DFT results

We ran DFT (PBEsol) on Sc3AlO6 (R3) (remark: doubtful) and found that its orientationally averaged effective hole mass (harmonic average) is 1.293 mₑ.